Simulation summary

r2SCAN gives a two-dimensional structure of HfPtS4 a calculated band-gap energy of 1.2 eV.